Simulation summary

crystal, symmetry, theory, remark, energy of mixing from ScYSi2O7 and ScAlSi2O7 in the C2 structure [meV/atom]
Sc2YAlSi4O14, C2, SevenNet-l3i5+D3(BJ) (machine-learned potential), doubtful: the cell and its end members may not have kept one structure, 25.78